Simulation summary

Cr2 H5 Na1 (space group I4mm)
functional: r2SCAN meta-GGA
net magnetization: 0.00 μ_B/atom

BaLaAlO4 (space group I4mm)
functional: HSE06 hybrid DFT
theoretical band gap: 4.19 eV

Li2BaCdAs2 (space group P3m1), compare: mixture
functional: BEEF-vdW against the same mixture
ΔE vs. competing-phase mixture (BEEF-vdW): -3 meV atom⁻¹

barium magnesium carbonate (BaMg(CO3)2) (space group R-3c)
functional: r2SCAN meta-GGA
high-frequency dielectric constant ε_∞ (r2SCAN): 2.69

I1 La2 Ni2 (space group P63/mmc)
functional: r2SCAN+rVV10
net magnetization: 0.00 μ_B/atom

I2 In1 K1 (space group P4/mmm)
functional: r2SCAN meta-GGA
crystal density: 3.90 g/cm³
signed distance to the hull of all other phases (positive above): 17 meV atom⁻¹
atomisation energy per atom: 2.55 eV atom⁻¹

cadmium manganite (CdMn2O4) (space group I41/a)
functional: GGA-PBE
net magnetization: 0.00 μ_B/atom

Bi2 Cs2 Na1 Y1 (space group Ibam)
functional: r2SCAN+rVV10
crystal density: 5.12 g/cm³
signed distance to the hull of all other phases (positive above): -44 meV atom⁻¹
atomisation energy per atom: 2.80 eV atom⁻¹